Computed values

substrate-free HfO₂ film 5 cation layers thick, cut parallel to the (111) plane of the cubic Fm-3m crystal, 2 O replaced by NH on each surface per 44 Å² cell | r2SCAN on r2SCAN+rVV10 geometries (remark: not checked against measurements) | relative energy of the parent bulk polymorph, referenced to bulk monoclinic P21/c: 233.2 meV per cation